LiLa2AgO2Te2 (space group P-4m2) by HSE06 -> mass density 6.446 g cm⁻³, average distance from each atom to its closest neighbor 2.611 angstrom, a-axis lattice constant 4.225 angstrom, lattice constant c 9.811 angstrom, ⟨dNN⟩ (Te site, 4-fold coordination) 2.819 angstrom
Sr2Sb3AsP2 (space group P1) by HSE06 -> mass density 4.910 g cm⁻³, average distance from each atom to its closest neighbor 2.598 angstrom, a-axis lattice constant 5.015 angstrom, lattice parameter b 7.201 angstrom, lattice constant c 7.447 angstrom
Mo10Si6C (space group P-31m) by r2SCAN -> mass density 8.089 g cm⁻³, average distance from each atom to its closest neighbor 2.378 angstrom, a-axis lattice constant 7.313 angstrom, lattice constant c 5.053 angstrom, average distance from the Mo site to its first coordination shell 2.495 angstrom
Zr2Ta2CN3 (space group Imm2) by PBEsol -> mass density 10.61 g cm⁻³, average distance from each atom to its closest neighbor 2.216 angstrom, a-axis lattice constant 3.062 angstrom, lattice parameter b 11.39 angstrom, lattice constant c 5.371 angstrom, ⟨dNN⟩ (Ta site, 6-fold coordination) 2.250 angstrom
TiPt3S8 (space group C2/m) by rVV10 -> mass density 6.274 g cm⁻³, average distance from each atom to its closest neighbor 2.437 angstrom, a-axis lattice constant 12.49 angstrom, lattice parameter b 3.576 angstrom, lattice constant c 12.21 angstrom, lattice parameter β (conventional cell) 120.3 deg
Au2InSb (space group P-1) by r2SCAN -> mass density 11.82 g cm⁻³, average distance from each atom to its closest neighbor 2.804 angstrom, a-axis lattice constant 7.248 angstrom, lattice parameter b 7.303 angstrom, lattice constant c 7.768 angstrom
Co4CuIn5 (space group P4/mmm) by PBEsol -> mass density 9.739 g cm⁻³, average distance from each atom to its closest neighbor 2.676 angstrom, a-axis lattice constant 3.086 angstrom, lattice constant c 15.64 angstrom, average distance from the In site to its first coordination shell 2.765 angstrom
Rh4NiCu5 (space group P3m1) by PBEsol -> mass density 10.58 g cm⁻³, average distance from each atom to its closest neighbor 2.549 angstrom, a-axis lattice constant 2.608 angstrom, lattice constant c 20.99 angstrom, ⟨dNN⟩ (Rh site, 12-fold coordination) 2.615 angstrom